First-principles data

With r2SCAN+rVV10, we obtain for a neutral O interstitial in Au5Cu7 (space group C2/m) (36-atom cell, Au-rich) (remark: doubtful: it includes the strain energy of another functional's geometry) a formation energy of -0.51 eV.
Calculations on Rb$_2$KAs (11$\bar{2}$0) (space group P6$_3$/mmc, #194) (14.6 Å film) with rMS-RPBEl yield an electron affinity of 2.08 eV.
With DFT (PBEsol), we obtain for a neutral Zn vacancy (8-fold site) in Sc3Pt2Zn9 (space group C2/m) (28-atom cell, from the pure elements) a formation energy of 0.94 eV.
Calculations on Zn5S2SeTe2 (space group Cm) with r2SCAN+rVV10 yield an enthalpy of formation of -0.75 eV atom⁻¹.
With r2SCAN meta-GGA, we obtain for NiPd5C2 (space group C2) an average distance from Ni to its 2 nearest neighbors of 1.861 Å and an average distance from Pd to its 2 nearest neighbors of 2.068 Å.
With r2SCAN meta-GGA, we obtain for Ti$_4$Mn$_3$Ir (space group Pmmm, #47) (remark: doubtful) an enthalpy of formation of -0.41 eV atom⁻¹.
With PET-OMAD-S (machine-learned potential), we obtain for V$_2$AuS$_4$ (110) (space group Imm2, #44) (9.2 Å film) a γ$_{surf}$ of 1.12 J m-2.
With DFT (PBEsol), we obtain for As on the O site (As$_\text{O}$) (2-fold site) in Ba$_5$V$_5$O$_{14}$ (space group P$\bar{3}$m1, #164) (1 in 14) a density of states within about 0.4 eV of the Fermi energy of 0.352 states/eV per atom, an electron spin polarization in an energy window around E$_F$ of 52.59 %, a cell spin magnetic moment of 4 μ_B and a maximum local spin moment of 1.355 μ_B.
With r2SCAN meta-GGA, we obtain for a neutral Bi-on-Sn antisite (Bi$_\text{Sn}$) in In$_9$Sn$_2$Bi (space group P4/mmm, #123) (24-atom cell, from the pure elements) (remark: doubtful: the cells may differ in a second way, such as a distortion that only some of them made, so their differences needn't come from the stated change) a formation energy of -0.09 eV.
Calculations on the (010) surface of Ca2PbSnO6 (space group P21/c) (11.6 Å film) with SCAN+rVV10 yield a calculated minimum direct band gap of 1.388 eV.
Calculations on the neutral N vacancy (V$_\text{N}$) (site 1 of 4) in Y$_6$ScAlN$_8$ (space group P2/m, #10) (32-atom cell, from the pure elements) with HSE06 hybrid DFT (remark: doubtful: it includes the strain energy of another functional's geometry) yield a formation energy of 2.93 eV.
Calculations on Al substituting for Ge (5-fold site) in LaCuNiGe2 (space group Cmme) (1 in 12) with r2SCAN meta-GGA yield a cell length a of 5.972 Å, a b lattice parameter of 5.990 Å, a length of lattice vector c of 9.834 Å, a ⟨d$_{NN}$⟩ (dopant site, 5-fold coordination) of 2.502 Å and a ΔV/V (per-atom volumes) of 0.395 %.